Simulation summary

## Ru2LaAsP in I4mm
SevenNet-0 (machine-learned potential) results
lowest optical phonon at the zone centre (negative if imaginary): 46.38 cm⁻¹

## wurtzite InN, +3% shear strain between [1-100] and [0001]
DFT-LDA results
lowest optical phonon at the zone centre (negative if imaginary): 85.19 cm⁻¹

## ZrS2 in Pca21
MACE-MPA-0 (machine-learned potential) results
lowest optical phonon at the zone centre (negative if imaginary): 69.59 cm⁻¹

## CdPb3SSe3 in Imm2, -1% biaxial strain in the (001) plane
rVV10 results
lowest optical phonon at the zone centre (negative if imaginary): 27.93 cm⁻¹

## Cu2NbAs2 in P-3m1
HSE12s results
lowest optical phonon at the zone centre (negative if imaginary): 105.7 cm⁻¹

## stannite InZn2CuS4
PBEsol+D3(BJ) results
lowest optical phonon at the zone centre (negative if imaginary): 65.32 cm⁻¹

## Mo2HfO8 in P-3m1, -1.2% biaxial strain in the (0001) plane
vdW-DF2 results
lowest optical phonon at the zone centre (negative if imaginary): 37.36 cm⁻¹

## MoCs2F5 in P4/mmm
HISS results
remark: not the ground state
lowest optical phonon at the zone centre (negative if imaginary): 39.23 cm⁻¹

## PtRhRuNb in Pmmm
DFT (PBEsol) results
lowest optical phonon at the zone centre (negative if imaginary): 130.0 cm⁻¹
electron-phonon coupling constant λ: 0.254
electrons' mean free path at 300 K: 12.71 nm

## SnMgO3 in P2_1/m, -1.5% biaxial strain in the (001) plane
HSE06+D3(BJ) results
lowest optical phonon at the zone centre (negative if imaginary): 85.31 cm⁻¹

## BiZr2Sb in R3m, -0.75% uniaxial strain along [0001]
r2SCAN meta-GGA results
lowest optical phonon at the zone centre (negative if imaginary): 105.9 cm⁻¹

## ZnSn3O4 in Amm2
r2SCAN+D3(BJ) results
lowest optical phonon at the zone centre (negative if imaginary): 76.65 cm⁻¹